Simulation summary

Within DD-r²SCAN, the point defect Pt(Ga) in zinc-blende gallium phosphide (F4̄3m, #216) (net magnetization 2 μB (q = +1), 3 μB (q = 0)) (remark: the spin is unsure; such values missed their lab check) is found to have an emission width at 0 K (electron capture at charge +1) of 0.14 eV and an emission width at 0 K (hole capture at charge 0) of 0.12 eV.

A Zn atom (bonded to 4 O at 1.87 to 2.16 Å; 2.3 Å from the defect's centre; 0.8 Å into the amorphous InGaZnO4 from the interface) at an O vacancy (charge +2; 0.2 Å into the amorphous InGaZnO4 from the interface) in a stack of amorphous Al₂O₃/amorphous InGaZnO₄ heterostructure was studied in HSE06 ΔSCF (remark: atoms' shifts narrowly missed their lab check; one small model of the interface; includes a wider rearrangement of the stack), where its core-level Zn 2p binding-energy shift (relative to the same atom without the defect) equals 0.90 eV.

The point defect K(Sr) in cubic strontium titanate (Pm3̄m, #221) (chemical potentials referenced to the elemental phases) was studied in r²SCAN with HSE06 band edges (remark: the perfect host is probably unstable at 0 K; not checked against measurements), where its formation energy with Fermi level in mid gap equals 3.67 eV and its most stable charge with Fermi level in mid gap equals -1 e.

Within r²SCAN molecular dynamics, one impact of a neutral 15 eV Ar atom on rearranged amorphous SiO₂ with F (incident along the normal, aimed at a point 0.1 Å from the highest atom, which is F, on a line that passes 0.10 Å from F 0.8 Å above the top and 1.02 Å from Si 0.4 Å below the top, slab at 0 K, at the moment of the greatest force on the projectile) (remark: one trajectory, not a mean; a learned potential made the glass) is found to have a force on the projectile of 20.7 eV/Å, a distance from the projectile to the nearest F atom of 1.68 Å and a depth of the projectile (below the host's highest atom, negative above it) of -2.29 Å.

A Ga atom (bonded to 5 O; 3.58 Å from the defect) at interstitial H (charge +1; as a hydroxyl; nearest metals Ga at 2.5 Å, Ga at 2.6 Å, Ga at 2.6 Å, Ga at 2.7 Å and Ga at 3.3 Å) in a-GaZnO (Ga:Zn = 5:1) was studied in LAK on r²SCAN geometries (remark: such values missed their lab check; a learned potential made the glass; includes a lasting rearrangement of the glass), where its quadrupole coupling C_Q of ⁷¹Ga equals 14.9 MHz.

The band of the rock of NH2 bonded to two Hf (one mode per cell) at the reacting site after the step N-H* + MoO2Cl2 → N-MoO2Cl* + HCl on aminated monoclinic HfO2(001), with 3.8 bridging NH2 and 3.8 bridging OH per nm² (1.1 nm² cell) was studied in PBEsol (remark: such values missed their lab check in r2SCAN+rVV10; the product may have lower forms), where its harmonic wavenumber equals 557 cm-1.

A surface Ru atom (bonded to 9 Ru, and to 2 C of the adsorbate; 1.0 Å below the adsorbate-free surface's top heavy atom) beside intact adsorbed Pt(MeCp)Me3 on Ru(0001) slab with an ordered (2×2) overlayer of O adatoms in threefold hcp positions (¼ monolayer) (adsorbed at a surface density of 0.99 × 10¹⁴ per cm²) was studied in r²SCAN on r²SCAN+rVV10 geometries (remark: partly dissociated, with a bond stretched by over 18%), where its Bader charge of Ru (ground state) equals 0.09 e and its Bader charge of Ru (with the core hole, counting its charge) equals -0.20 e.

cadmium telluride (F4̄3m, #216) (fully relaxed (110)[11̄0] shear deformation) was studied in PBEsol, where its true shear stress (at 21% shear strain) equals 1.50 GPa, its true shear stress (at 24.5% shear strain) equals 1.65 GPa, its true shear stress (at 28% shear strain) equals 1.78 GPa, its true shear stress (at 31.5% shear strain) equals 1.89 GPa, its true shear stress (at 35% shear strain) equals 2.00 GPa and its true shear stress (at 38.5% shear strain) equals 2.12 GPa.

The etch step (*Ge)2(*GeH)Ge• + CH3Cl(g) → (*Ge)2(*GeH)GeCl + CH3(g) (the dangling bond taking Cl from CH3Cl) on (2×1)-reconstructed Ge(100) surface with each dimer atom capped by a single H (supercell cross-section 1.28 nm²) was studied in HSE06-D3(BJ)//r²SCAN+rVV10 with a CCSD(T) cluster correction (remark: this method missed its lab check on barriers; semilocal DFT tends to lower or remove radicals' barriers), where its activation barrier (from the adsorbed state) equals 0.78 eV, its transition-state energy (relative to the separated reactants) equals 0.51 eV, its reverse barrier (from the adsorbed products) equals 0.63 eV and its overall barrier (largest rise from any state to a later one, desorption included) equals 0.78 eV.

Within HSE06 on r²SCAN geometries, an In atom (bonded to 6 O; 2.99 Å from the defect) at interstitial H (charge +1; as a hydroxyl; nearest metals In at 2.6 Å, In at 2.7 Å, In at 2.8 Å, In at 2.9 Å and In at 3.0 Å) in a-InZnO (In:Zn = 2:1) (remark: such values missed their lab check, which had only other elements; a learned potential made the glass) is found to have a quadrupole coupling C_Q of ¹¹⁵In of 209 MHz.

the N-covered (4.4 atoms/nm²), Al/Co-terminated CoAl(110) surface with one C adatom added (cell cross-section 0.91 nm^2) was studied in r²SCAN+rVV10//rev-vdW-DF2 (remark: the same calculation in rev-vdW-DF2 missed its lab check on clean surfaces; the program warned about an electronic state; the slab's lower magnetic state isn't used), where its formation energy (against CH4(g) and H2(g)) equals 2.24 eV and its change in adsorption energy from the clean surface (positive if weaker) equals 0.74 eV.

Within HSE06 on r²SCAN geometries, a Zn atom (bonded to 4 O; 1.91 Å from the defect) at an O vacancy (charge +2; the missing O was bonded to 1 Ga and 2 Zn; nearest metals Zn at 1.9 Å, Ga at 2.4 Å, Zn at 2.4 Å, Ga at 2.7 Å and Zn at 2.8 Å) in a-GaZnO (Ga:Zn = 1:1) (remark: such values missed their lab check; a learned potential made the glass; the sign means little, as η is near 1) is found to have a quadrupole coupling C_Q of ⁶⁷Zn of 15.9 MHz.